DFT results

Fe2MoO4 (space group No. 12) by r²SCAN+U shifted to the HSE06 gap -> long-wavelength refractive index 2.42, ε∞ 5.85, real refractive index (589 nm) 2.88, optical birefringence (λ → ∞) 0.194, optical birefringence at 589 nm 0.476, direct optical absorption onset E_onset at 1 μm⁻¹ 1.79 eV
LaBi4Fe5O15 (space group P1) by r²SCAN+U -> Bi 6p orbital occupancy per atom 1.3, bismuth 6p band centre (filled states only, valence band top at zero) -3.64 eV, Fe 3d orbital occupancy per atom 5.7, iron 3d band centre (filled states only, valence band top at zero) -5.51 eV, O 2p orbital occupancy per atom 5.1, oxygen 2p band centre (filled states only, valence band top at zero) -2.65 eV
Ti2Ir5Pt (space group Pbam) by r2SCAN -> calculated bandgap energy 0.0 eV
Ba2PdAg2 (space group No. 12) by r2SCAN -> Ba 5p orbital occupancy per atom 6.0, mean energy of the filled barium 5p states measured from the Fermi level -14.13 eV, Pd 4d orbital occupancy per atom 9.7, mean energy of the filled palladium 4d states measured from the Fermi level -2.38 eV, Ag 4d orbital occupancy per atom 9.9, mean energy of the filled silver 4d states measured from the Fermi level -4.89 eV
TiMn2B4 (space group No. 71) by r2SCAN -> absorption cross section per particle volume (C_abs/V) for a small sphere immersed in water, 400 to 700 nm 14 μm²/μm³, absorption cross section per particle volume (C_abs/V) for a small sphere immersed in water, 700 to 1350 nm 5.0 μm²/μm³
NiW3(PO4)6 (space group P1) by r²SCAN+U -> O 2p orbital occupancy per atom 5.0, oxygen 2p band centre (filled states only, valence band top at zero) -4.75 eV
CsRb2K3F6 (space group No. 12) by r2SCAN -> volume 21 Å3/atom
Mg6ZnFeO8 (space group No. 65) by r²SCAN+U -> EFG Vzz (Zn) -0.88 ×10²¹ V/m², electric field gradient asymmetry η at the zinc nucleus 0.05, magnitude of e²qQ/h at the Zn site 2.59 MHz, highest zero-field quadrupole resonance frequency of the Zn nuclei 0.776 MHz, EFG Vzz (Fe) 19.8 ×10²¹ V/m², electric field gradient asymmetry η at the iron nucleus 0.11
Au4InBiSb2 (space group No. 139) by r2SCAN -> Sb 5p orbital occupancy per atom 3.4, mean energy of the filled antimony 5p states measured from the Fermi level -3.33 eV
K2MnSn3O8 (space group No. 160) by r²SCAN+U -> EFG Vzz (Mn) 6.14 ×10²¹ V/m², electric field gradient asymmetry η at the manganese nucleus 0.00, magnitude of e²qQ/h at the Mn site 49.0 MHz, highest zero-field quadrupole resonance frequency of the Mn nuclei 14.7 MHz, EFG Vzz (Sn) 11.9 ×10²¹ V/m², electric field gradient asymmetry η at the tin nucleus 0.06
Yb2O2Te (space group P-3m1) by r2SCAN -> calculated bandgap energy 0.0 eV
Ca2MnPt2 (space group No. 71) by r2SCAN -> average partial charge on calcium by Bader partitioning 1.37 e, average partial charge on manganese by Bader partitioning 0.45 e, average partial charge on platinum by Bader partitioning -1.59 e
Rb3Gd(BO3)2 (space group No. 164) by r2SCAN -> band gap pressure coefficient 144 meV/GPa, calculated band gap volume deformation potential -6.03 eV, calculated V(∂Eg^dir/∂V) -6.03 eV, logarithmic derivative of the magnetic moment with respect to volume 0.01, B 41.8 GPa
NdRu4B4 (space group No. 142) by r2SCAN -> unscreened Drude ħω_p 2.31 eV, smallest principal Drude plasma energy ħω_p 1.64 eV, lowest volume plasmon energy Ep 19.74 eV, solar energy absorption of an opaque layer 44 %, visible transmittance T_vis at a film thickness of 10 nm 17 %, hyperbolic bandwidth 0.00 eV
purple bronze TlMo6O17 by r²SCAN+U -> formation energy per atom -1.9 eV per atom
BaPrMn2O5 (space group P4/mmm) by r²SCAN+U -> bulk modulus B 131 GPa
Sr2NiSi3 (space group No. 25) by r2SCAN -> wavelength at the reflectance minimum 580 nm, dip reflectivity R_dip 35 %
Na2Sc2TcO6 (space group No. 12) by r2SCAN -> max. atomic-sphere spin moment ms 1.72 Bohr magnetons
Cs2Gd2SeS3 (space group P3m1), 155Gd Mössbauer spectrum by r²SCAN+rVV10 -> average Mössbauer isomer shift (IS) referenced to a source in a matrix of SmPd3 0.52 mm/s
BaAu10Bi (space group No. 47) by r2SCAN -> Ba-5d N(EF) per eV per Ba atom 0.33, Au-5d N(EF) per eV per Au atom 0.079, Bi-6s N(EF) per eV per Bi atom 0.009, Bi-6p N(EF) per eV per Bi atom 1.27
LiSbAt4 (space group No. 12), Sb-121 Moessbauer spectrometry by r²SCAN+rVV10 -> Sb Mössbauer shift δ (w.r.t. InSb) -7.66 mm/s, Sb Mössbauer quadrupole coupling constant e²qQ 4.58 mm/s, EFG Vzz (Sb) -10.4 ×10²¹ V/m², electric field gradient asymmetry η at the antimony nucleus 0.14
MgSi2 (space group R-3m) by r2SCAN -> ε2^inter(0.5 eV) 0.18, ε2^inter(0.75 eV) 0.67, ε2^inter(1 eV) 1.6, ε2^inter(1.25 eV) 3.6, ε2^inter(1.5 eV) 6.1, ε2^inter(2 eV) 6.2
NbP3O9 (space group No. 9) by r2SCAN -> electron effective mass m* 13.00 mₑ
TiTe5 (space group No. 8) by r²SCAN+rVV10 -> calculated bandgap energy 0.2 eV